{"compound": "Ge7Si", "space_group": "P3m1, No. 156", "system": "+1% biaxial strain in the (0001) plane", "method": "r²SCAN", "cell volume per atom [Å3/atom]": 23}